crystal; space group; system; theory; remark; result
rearranged form of bare β-Si3N4(0001), after replacing 2 N by 3 O at 0.7 places per nm²; -; reaction 2 N(surface) + 3/2 O2(g) → 3 O(surface) + N2(g), surface unit cell of 1.50 nm²; RPBE//r2SCAN+rVV10; "not checked against measurements; its edge-sharing tetrahedra may be unusually reactive"; average reaction energy from zero to this coverage -9.58 eV
metallic rhodium (Rh); Fm-3m; nitrogen in an interstitial position (N_i); DFT-PBEsol; not checked against measurements; formation energy relative to the most stable N site 0.00 eV
NaTaO3 with the perovskite structure; -; (001) film at -3% biaxial strain, space group Pna21; DD-PBE0 on r2SCAN+rVV10 geometries; not checked against measurements; calculated band gap 4.66 eV
H_i defect in amorphous In-Ga-Zn oxide, cation ratio In:Ga:Zn = 1:4:1; -; +1 charge state, Ga–OH–In hydroxyl, d(Ga–O) = 1.87 Å, d(In–O) = 2.25 Å, d(H···O) = 2.42 Å to the next O; DFT-r2SCAN; "a learned potential made the glass; this method's wavenumbers just missed their lab check"; "O-H stretching mode frequency (harmonic) 3669 1/cm; O-H bond length 0.971 Å; net Bader charge of H 0.61 e"
amorphous In-Ga-Zn-O (In:Ga:Zn = 1:1:2); -; "O atom (of a hydroxyl; neighbours Zn at 2.03 Å (which has 4 O), Zn at 2.11 Å (5 O), In at 2.18 Å (6 O); H at 0.983 Å; 0.98 Å from the defect) at interstitial H (charge +1; as a hydroxyl; nearest metals In at 2.5 Å, Zn at 2.5 Å, Zn at 2.5 Å, Ga at 2.9 Å and In at 3.2 Å)"; DFT-r2SCAN; "not checked against measurements; a learned potential made the glass; without the cell's charged background, about 0.2 eV higher per unit of positive charge; with the core hole its sign may differ"; "O 1s BE shift (initial state only) vs. mean O BE of the defect-free film 1.27 eV; O 1s BE shift (initial state only, same atom, defective minus pristine) 1.81 eV"
wurtzite Al0.75Sc0.25N with La on 16.7% of the cation sites; -; (0001) film at +1% biaxial strain, one quasi-random Al28Sc12La8N48 cell; DFT (LDA); not checked against measurements; longitudinal sound velocity v33^D 7.31 km s⁻¹
gas-phase dissociation MoMeCl → MoCl + CH3; -; -; PBE0-D3(BJ)//ωB97X-D3(BJ); not checked against measurements; bond dissociation energy (BDE) at 0 K 2.29 eV
amorphous Y2Si2O7; -; reaction Si-O + H2O → Si-OH + H-O of one molecule with one Si-O bond, at one 1.7 Å bond picked for a low product, with the attacked Si bonded to 4 O, and the leaving O to 2 Si and 1 Y at angles of 128° and 139° to the bond, before the molecule comes; r2SCAN+rVV10; a learned potential made the glass; "Bader charge on the attacked Si atom 3.22 e; Bader charge of the leaving oxygen -1.65 e"
interstitial H in amorphous In-Ga-Zn oxide (In:Ga:Zn = 2:1:1); -; mean over sites; DFT-HSE06; "a learned potential made the glass; not checked against measurements; in r2SCAN it would probably ionise first at some sites"; lowest single-jump barrier, M–H → M′–H, charge -1 0.82 eV
SiO2 layer on the 4H-SiC(11-20) surface; -; "Si atom (bonded to 4 O at 1.58 to 1.66 Å; 1.7 Å into the amorphous SiO2 from the interface) in a stack"; DFT-HSE06; one small model of the interface; q_Si (IAO, ground state) 1.80 e
glassy HfF4; -; reaction Hf(acac)2* + 2 F* → Hf vacancy + HfF2(acac)2(g) at a top Hf atom (originally bonded to 6 F), surface unit cell of 1.39 nm²; ωB97M-V//r2SCAN+rVV10; "not checked against measurements; a state may be metastable; one site of one small amorphous model"; desorption energy of the volatile etch product 3.80 eV
polar Pca2₁ Hf0.5Zr0.5O2 containing Tm on 18.8% of cation sites together with compensating O-site vacancies on 4.69% of O sites; -; zero external stress, random alloy modelled by one Hf13Zr13Tm6O61 SQS; r2SCAN+rVV10; "not checked against measurements; the polar phase is strongly distorted"; tr(ε∞)/3 4.67